Compound, Symmetry, System, Method, "E_ord (MLIP energies, cells relaxed with the MLIP and not DFT) [meV/atom]"
Hf6W3Mo2Re6Zn, R-3m, pair: Re W, "a learned potential, in random cells that it relaxed and DFT didn't", -2
NaCaZrTaO6, "P2_1, no. 4", pair: Ta Zr, "a learned potential, in random cells that it relaxed and DFT didn't", 11
MgIn4Te4, "R-3m, no. 166", pair: In Mg, "a learned potential, in random cells that it relaxed and DFT didn't", 38
Lu6Nb3C8, "P-31m, no. 162", pair: Lu Nb, "a learned potential, in random cells that it relaxed and DFT didn't", 6